DFT results

[LAK on r²SCAN geometries] amorphous phase of In-Ga-Zn-O with 3:1:1 cation stoichiometry, O atom (bonded to 2 In, 1 Ga and 1 Zn; to 1 In, 1 Ga and 1 Zn without the defect; 3.42 Å from the defect) at interstitial H (charge -1; as a hydroxyl; nearest metals Ga at 2.4 Å, Zn at 2.5 Å, In at 2.6 Å, In at 2.8 Å and In at 2.9 Å) (remark: such values missed their lab check; a learned potential made the glass; it may ionize in a larger cell; metals trap two of the electrons, and in HSE06 such forms are almost never as stable as charge +1; includes a lasting rearrangement of the glass): ¹⁷O NMR quadrupolar coupling parameter C_Q = 3.73 MHz
[HSE06 on r²SCAN geometries] a-In-Ga-O (cation ratio In:Ga = 2:1), O atom (bonded to 3 In and 1 Ga; to 3 In without the defect; 3.28 Å from the defect) at an O vacancy holding two H (charge +2; as one H on metal and a hydroxyl; the missing O was bonded to 1 In and 2 Ga; nearest metals Ga at 1.8 Å, Ga at 2.0 Å, In at 2.6 Å, In at 3.3 Å and In at 3.3 Å) (remark: such values missed their lab check; a learned potential made the glass; includes a lasting rearrangement of the glass): ¹⁷O NMR quadrupolar coupling parameter C_Q = 3.18 MHz